formula  space group  functional  thermodynamic critical field at 0 K [mT]
TaNbB  Cmcm  derived from Eliashberg theory (on r²SCAN's linear response, with PBEsol's spin-orbit correction)  0
CaTh2Bi3  Immm  derived from Eliashberg theory (on r²SCAN's linear response, with PBEsol's spin-orbit correction)  0